First-principles data

conversion of HF + Si(OH)3(OB(OH)2) to B(OH)3 + SiF(OH)3 in water, in pure water, 1 M undissociated molecules, continuum solvation only by ωB97M-V/SMD//B3LYP-D4 (remark: ωB97M-V favors borates' fluorination far too much, to judge by measurements; the continuum hydrates HF too weakly) → Gibbs energy of reaction at 25 °C -44.6 kJ/mol, electronic energy of reaction -35.8 kJ/mol
process H2O + Ge(OH)3(OSiH3) → SiH3(OH) + Ge(OH)4 in the aqueous phase, in pure water, 1 M undissociated molecules, continuum solvation only by ωB97M-V/SMD//B3LYP-D4 (remark: checked against only a few measurements) → Gibbs energy of reaction at 25 °C 0.3 kJ/mol, electronic energy of reaction 11.6 kJ/mol
the aqueous reaction HOCl + Ge(OH)2(SiH3)2 → HCl + Ge(OH)2(SiH3)(OSiH3), undissociated molecules at 1 mol/L in pure water, no explicit solvent by ωB97M-V/SMD//B3LYP-D4 (remark: checked against only a few measurements) → Gibbs energy of reaction at 25 °C -371.7 kJ/mol, electronic energy of reaction -377.4 kJ/mol
process Cl2 + SiF2(SiH3)2 → SiF2Cl(SiH3) + SiH3Cl in the aqueous phase, in pure water, 1 M undissociated molecules, continuum solvation only by LC-ωPBE-D3(BJ)/SMD//B3LYP-D4 (remark: checked against only a few measurements) → Gibbs energy of reaction at 25 °C -382.2 kJ/mol
conversion of HF + SiF3(OSi(OSiH3)3) to SiF4 + Si(OH)(OSiH3)3 in water, in pure water, 1 M undissociated molecules, continuum solvation only by LC-ωPBE-D3(BJ)/SMD//B3LYP-D4 (remark: checked against only a few measurements; the continuum hydrates HF too weakly) → Gibbs energy of reaction at 25 °C -10.8 kJ/mol
process Si(OH)3(CH3) + H2O2 → Si(OH)3(OCH3) + H2O in the aqueous phase, in pure water, 1 M undissociated molecules, continuum solvation only by DLPNO-CCSD(T)/CBS//B3LYP-D4 plus ωB97M-V/SMD solvation (remark: checked against only a few measurements) → Gibbs energy of reaction at 25 °C -336.1 kJ/mol
process SiH2F(GeH3) + H2O2 → SiH2F(OGeH3) + H2O in the aqueous phase, in pure water, 1 M undissociated molecules, continuum solvation only by DLPNO-CCSD(T)/CBS//B3LYP-D4 plus ωB97M-V/SMD solvation (remark: checked against only a few measurements) → Gibbs energy of reaction at 25 °C -472.1 kJ/mol
process HF + SiH2(OH)(SiH3) → SiH2F(SiH3) + H2O in the aqueous phase, in pure water, 1 M undissociated molecules, continuum solvation only by PBE0-D3(BJ)/SMD//B3LYP-D4 (remark: checked against only a few measurements; the continuum hydrates HF too weakly) → Gibbs energy of reaction at 25 °C -30.2 kJ/mol
the aqueous reaction H13FSi9 (SMILES F[Si]12[SiH2][SiH]3[SiH2][SiH]([SiH2][SiH]1[SiH2]3)[SiH2]2) + H2O2 → H13FOSi9 (SMILES F[Si]12O[SiH]3[SiH2][SiH]([SiH2][SiH]([SiH2]3)[SiH2]1)[SiH2]2) + H2O, undissociated molecules at 1 mol/L in pure water, no explicit solvent by r²SCAN-D4/SMD//B3LYP-D4 (remark: checked against only a few measurements) → Gibbs energy of reaction at 25 °C -497.1 kJ/mol
process HF + GeH2(OH)(GeH3) → H2O + GeH2F(GeH3) in the aqueous phase, in pure water, 1 M undissociated molecules, continuum solvation only by ωB97M-V/C-PCM//B3LYP-D4 (remark: checked against only a few measurements) → Gibbs energy of reaction at 25 °C -30.1 kJ/mol
solution-phase reaction H2O2 + In(OH)2(OGa(OH)2(H2O))(H2O) → Ga(OH)2(OOH)(H2O) + In(OH)3(H2O) (H2O solvent), in pure water, 1 M undissociated molecules, continuum solvation only by ωB97M-V/SMD//B3LYP-D4 (remark: checked against only a few measurements) → Gibbs energy of reaction at 25 °C 43.7 kJ/mol, electronic energy of reaction 71.4 kJ/mol
the aqueous reaction CH3C(O)OOH + SiH2F(GeH3) → CH3COOH + SiH2F(OGeH3), undissociated molecules at 1 mol/L in pure water, no explicit solvent by r²SCAN-D4/SMD//B3LYP-D4 (remark: checked against only a few measurements) → Gibbs energy of reaction at 25 °C -449.0 kJ/mol
aq. reaction yielding SiH3(NH2) + SiF3(OS(O)2(OH)) from SiF3(NHSiH3) + H2SO4, in pure water, 1 M undissociated molecules, continuum solvation only by LC-ωPBE-D3(BJ)/SMD//B3LYP-D4 (remark: checked against only a few measurements) → Gibbs energy of reaction at 25 °C 22.8 kJ/mol
aqueous reaction H2O + [BF(OH)2(OSiH3)]⁻ → [BF(OH)3]⁻ + SiH3(OH), in pure water, 1 M undissociated molecules, continuum solvation only by ωB97M-V/SMD//B3LYP-D4 (remark: checked against only a few measurements) → Gibbs energy of reaction at 25 °C 6.8 kJ/mol, electronic energy of reaction 20.6 kJ/mol
H3PO4 + Si(OSiH3)4 = Si(OSiH3)3(OP(O)(OH)2) + SiH3(OH) (aqueous, forward reaction), in pure water, 1 M undissociated molecules, continuum solvation only by r²SCAN-D4/SMD//B3LYP-D4 (remark: checked against only a few measurements) → Gibbs energy of reaction at 25 °C 16.3 kJ/mol
the aqueous reaction H2O + Ga(OH)2(NH2)(H2O) → NH3 + Ga(OH)3(H2O), undissociated molecules at 1 mol/L in pure water, no explicit solvent by DLPNO-CCSD(T)/CBS//B3LYP-D4 plus ωB97M-V/SMD solvation (remark: checked against only a few measurements) → Gibbs energy of reaction at 25 °C 40.6 kJ/mol